With DFT-r2SCAN, we obtain for Cs4ZnGa2SnTe8 (Cc) a net moment of 0.00 μB/atom.